r²SCAN run on CuGaSi2 in Cmmm finished: E_f = -0.01 eV per atom
r²SCAN run on Co3Ge in Cmcm finished: E_f = 0.01 eV per atom
HSE06 run on high quartz (silicon(IV) oxide) finished: E_f = -2.92 eV per atom; vs measured: SiO2 (cristobalite): formation enthalpy = -909.5 kJ/mol (298 K)
rev-vdW-DF2 run on Nb2O2BrF5 in P-1 finished: E_f = -2.82 eV per atom
r2SCAN0 run on NaLiTi2H2F12 in P1 finished: E_f = -3.18 eV per atom
r2SCAN+rVV10 run on GeSe3 in C222_1 finished: E_f = -0.19 eV per atom
r2SCAN+rVV10 run on TiSiOF6 in R3m finished: E_f = -3.40 eV per atom
r²SCAN run on Al2N in P3m1 finished: E_f = -0.95 eV per atom
r2SCANh run on LiMnP in R-3m finished: E_f = -0.79 eV per atom
HSE06 run on Ba2V3(PF6)F18 in P1 finished: E_f = -3.09 eV per atom
r2SCAN+rVV10 run on Hf3P2S3 in R-3m finished: E_f = -1.32 eV per atom
r2SCAN+rVV10 run on Au2CSe in P1 finished: E_f = 0.01 eV per atom
PBEsol run on ScFeAl in Imma finished: E_f = -0.39 eV per atom
r2SCAN+rVV10 run on Ca2SnS4 in Pmn2_1 finished: E_f = -1.53 eV per atom
r2SCAN+rVV10 run on Co2Mn3SiO10(OH)2 in P2/m finished: E_f = -1.85 eV per atom
r²SCAN run on La3ZrN4 in C2/m finished: E_f = -1.63 eV per atom
r²SCAN run on La3CuO5 in Fmm2, no spin finished: E_f = -3.12 eV per atom
PBEsol run on ZnBe3Mo4N8 in Pm finished: E_f = -0.76 eV per atom
r2SCAN+rVV10 run on MnNb7Se14 in P-6 finished: E_f = -0.99 eV per atom
r²SCAN run on ZrNbWN5 in Cmc2_1 finished: E_f = -1.04 eV per atom
PBEsol run on Ti12Mn12N5 in F-43m finished: E_f = -0.80 eV per atom
r²SCAN run on Cs2ZnSi in Cmcm finished: E_f = -0.08 eV per atom
r²SCAN run on Ca2FeO4 in Cmce finished: E_f = -2.55 eV per atom
r2SCAN+U+rVV10 run on Tl3FeI5 in Pmma finished: E_f = -0.60 eV per atom